Calculations on cubic V6RhCu (space group Pm-3) with r²SCAN yield a density of states within about 0.4 eV of the Fermi energy of 0.997 states/eV per atom.
With PBEsol, we obtain for a neutral Pt monovacancy (4-fold site) in triclinic SrPt4ZnSb (space group P-1) (42-atom cell, from the pure elements) an E_f of 0.57 eV.
With GAM, we obtain for half-Heusler HfRhAs a direction-averaged hole mass mh (harmonic mean) of 0.230 m_e, a polycrystalline shear modulus in the Voigt-Reuss-Hill approximation of 52.10 GPa, a Hill-averaged Young's modulus of 138.5 GPa, a C11 of 178.6 GPa and a C12 of 113.1 GPa.
Calculations on the monoclinic K5H3F2(110) surface (space group C2/m) (14.6 Å film) with HSE06 yield a theoretical VBM–CBM gap of 3.38 eV.
With HSE06, we obtain for orthorhombic Mg4CuSe5 (space group Immm) a theoretical VBM–CBM gap of 0.00 eV.
Calculations on hexagonal Ta2WMoSe8 (space group P-6m2) with HSE06+D3(BJ) yield a density of states within about 0.4 eV of the Fermi energy of 0.298 states/eV per atom.
Calculations on the tetragonal RbK2OsO4(100) surface (space group I-4m2) (15.8 Å film) with HSE06 yield a magnetization M of 0.12 μ_B/atom.
With r²SCAN, we obtain for Lu substituting for Sc in LaScP (space group I4/mmm) (1 in 10) a length of lattice vector a of 4.250 Å, a unit cell dimension c of 15.83 Å, an average nearest-neighbor distance at the 8-coordinate dopant site of 2.949 Å and a volume change per atom of 0.622 %.